Calculated properties

| Compound | Space group | Case | Functional | Calculated smallest direct gap [eV] |
|---|---|---|---|---|
| strontium scandium bismuth oxide (Sr2ScBiO6) | R-3 | (11-20) face, 5.8 Å slab | HSEsol | 3.062 |
| NbNaKOF5(1 0 0) | P4/nmm | 11.9 Å slab | r²SCAN | 4.695 |
| Ba2H3I(11-20) | P-3m1 | 8.9 Å slab | r²SCAN | 3.106 |
| magnesium silver gallium selenide (Mg2AgGaSe4) | I-42m | - | r²SCAN+rVV10 | 1.996 |